Simulation summary

The band of the Si-O stretch of OH bonded to Si (mixed with the motion of the slab's own bonds; 4 modes per cell) at the reacting site before the step O-H* + SiMe2(NMe2)2 → O-SiMe(NMe2)2* + CH4 on amorphous SiO$_{2}$ surface with 4.1 OH groups per nm² (in-plane cell area of 1.5 nm²) was studied in DFT (PBEsol) (remark: such values missed their lab check in r2SCAN+rVV10; one small patch, and a learned potential made the glass), where its ω$_{harm}$ (intensity-weighted mean) equals 944 cm^-1.

The band of the antisymmetric N-C stretch of CH3 bonded to N (mixed with the skeletal bend at Hf bonded to five N; rock of CH3 bonded to N; 2 modes per cell) at the reacting site after the step N-H* + Hf(NMe2)4 → N-Hf(NMe2)3* + HNMe2 on β-Si3N4(0001) with 6.0 NH2 and 6.0 NH per nm² (1.5 nm² cell) was studied in r2SCAN+rVV10 (remark: such values missed their lab check in r2SCAN+rVV10; the product may have lower forms), where its ω$_{harm}$ (intensity-weighted mean) equals 1169 cm^-1.

Within PBEsol at r2SCAN's lattice, the complex formed by a F interstitial and an O interstitial in diamond cubic Si (charge -1, Cs symmetry, local vibrational mode: the highest of 2, an asymmetric Si-O-Si stretch) is found to have a harmonic frequency calculated in the 64-atom host supercell with one k-point of 955 cm^-1.